13-cation-layer unsupported (110) slab of anatase TiO2 (space group I41/amd), zero adsorbate coverage by PBEsol on r²SCAN+rVV10 geometries (remark: not checked against measurements; these methods wrongly put other TiO2 phases below rutile) => energy relative to the bulk rutile (P42/mnm) phase 230.3 meV per cation, energy of the crystal that it was cut from relative to the bulk rutile (P42/mnm) phase -63.4 meV per cation